{"compound": "TaVN2", "space_group": "P-6, no. 174", "system": "antimony on the tantalum site (site 2 of 3), 16.7% Sb-doped", "method": "PBEsol", "lattice constant a [angstrom]": 5.062, "lattice parameter c [angstrom]": 5.764, "average distance from the dopant site to its 6 nearest neighbors [angstrom]": 2.357, "lattice volume change on a per-atom basis [%]": 3.212}
{"compound": "Ni3TeO6", "space_group": "R3", "system": "V substituting for Te, 1 in 4", "method": "r²SCAN", "remark": "not the ground state", "lattice constant a [angstrom]": 5.056, "lattice parameter c [angstrom]": 13.71, "average distance from the dopant site to its 6 nearest neighbors [angstrom]": 1.916, "lattice volume change on a per-atom basis [%]": -2.227}
{"compound": "Al2GaAs3", "space_group": "Imm2, no. 44", "method": "r²SCAN", "lattice constant a [angstrom]": 4.014, "cell length b [angstrom]": 12.04, "lattice parameter c [angstrom]": 5.671, "calculated density [g/cc]": 4.223, "⟨d_NN⟩ [angstrom]": 2.456, "shortest interatomic distance [angstrom]": 2.455}
{"compound": "PdCoIr2Si8", "space_group": "Cmmm, no. 65", "method": "LDA", "lattice constant a [angstrom]": 7.925, "cell length b [angstrom]": 11.08, "lattice parameter c [angstrom]": 3.930}
{"compound": "ScSbSe2Te", "space_group": "R3m, no. 160", "method": "PBE+D3(BJ)", "lattice constant a [angstrom]": 3.978, "lattice parameter c [angstrom]": 57.67}
{"compound": "GaAl2NAs2", "space_group": "Imm2, no. 44", "method": "PBE", "lattice constant a [angstrom]": 3.792, "cell length b [angstrom]": 11.35, "lattice parameter c [angstrom]": 5.219}
{"compound": "Ca6As2Cl3Br3", "space_group": "P-4m2", "system": "I substituting for Cl (site 2 of 2), 1 in 6", "method": "PBEsol", "lattice constant a [angstrom]": 5.841, "lattice parameter c [angstrom]": 11.52, "average distance from the dopant site to its 4 nearest neighbors [angstrom]": 3.047, "lattice volume change on a per-atom basis [%]": 1.846}
{"compound": "SnBiSbTe4", "space_group": "R-3m, no. 166", "method": "r²SCAN+rVV10", "lattice constant a [angstrom]": 4.372, "lattice parameter c [angstrom]": 84.64, "calculated density [g/cc]": 6.825, "⟨d_NN⟩ [angstrom]": 3.075, "average layer-to-layer distance [angstrom]": 14.11}